DFT results

1. KNaLiP<sub>7</sub> (P2<sub>1</sub>2<sub>1</sub>2<sub>1</sub>): DFT (r2SCAN) cell volume per atom 24.4 Å^3/atom
2. B3 AlSb, gap: HSE06, wavelength: 775, thickness: 500: DFT (r2SCAN) calculated Kane energy at the minimum direct band gap 18.22 eV
3. Ba<sub>6</sub>NiIn<sub>2</sub> (P2<sub>1</sub>/c): DFT (r2SCAN) net magnetic moment μ 0.22 μ_B/atom
4. (110)-oriented CsInBiSb<sub>3</sub> surface (Pnma): r²SCAN+rVV10 surface formation energy 0.51 J/m2
5. CoNi2CuSi4 (R-3m), spin-orbit: if heavy: isotropic Eliashberg theory in r²SCAN isotropic Eliashberg T<sub>c</sub> (r2SCAN, SOC-corrected where applicable) 0.0 K
6. Bi12SnO20 (I23), (110) surface: DFT (r2SCAN) (remark: may be polar) surface formation energy 0.70 J/m2
7. CrVO4-type InPO<sub>4</sub> (Cmcm), wavelength: 150, thickness: 2000, diameter: 80, bias: 5, gap: HSE06, bands: semilocal: a photodiode's simulation (drift-diffusion, with HSE06's gap and AMSET on r²SCAN's bands) photodiode 3 dB bandwidth 4.12 GHz, QE at 150 nm 100 %, product of 3 dB bandwidth and QE 4.12 GHz, saturation current density J<sub>sat</sub> 266.6 A/cm²
8. Ta<sub>9</sub>IrSb<sub>2</sub> (P-3): r²SCAN, intrinsic part, bands filled at 300 K spin-Hall conductivity (SHC) at the r²SCAN level -1296 ħ/e S/cm, SHC for spin along the spin-current direction (r2SCAN) 90 ħ/e S/cm
9. LiBeSb (R3m): r²SCAN+rVV10 net magnetic moment μ 0.00 μ_B/atom
10. SnGe<sub>5</sub>Si<sub>4</sub> (P1): DFT (r2SCAN) LTC in the direction of easiest heat flow at 300 K from the phonon Boltzmann equation at the r2SCAN level 26.63 W/m·K
11. LaY<sub>3</sub>Rh<sub>3</sub>PtSbTe<sub>3</sub> (Amm2), temperature: 600, bands: hse06, carriers: holes, doping: 19: AMSET without the carriers' screening of phonons (r²SCAN's bands fitted to HSE06's, with spin-orbit coupling) hole mobility at 600 K (AMSET) 255 cm²/Vs, hole drift mobility along the second-best axis at T = 600 K from AMSET 268 cm²/Vs, relative contribution of polar optical phonons to hole scattering in the pure crystal at 600 K 97 %, polar optical phonon scattering rate of holes in the pure crystal at 600 K 26.3 per ps, μ<sub>p</sub> from AMSET at 600 K and 10¹⁹ holes/cm³ 186 cm²/Vs, electrical conductivity σ computed with AMSET for 10¹⁹ cm⁻³ hole doping at 600 K 298 S/cm
12. YCrTeO<sub>6</sub> (P-31c): r²SCAN+U rigidity modulus 80 GPa, Young's modulus E 205 GPa